Computed values

## WCo4Pt (space group F-43m)
MACE-MPA-0 (machine-learned potential) results
average volume per atom: 12.1 Å³ per atom

## AlHfTi2N4 (space group P2/m)
DFT-PBEsol results
average volume per atom: 9.7 Å³ per atom